Computed values

| formula | space group | theory | magnetic moment [Bohr magnetons per atom] |
|---|---|---|---|
| Ti4NiSb2 | I4/mcm | r2SCAN | 0.00 |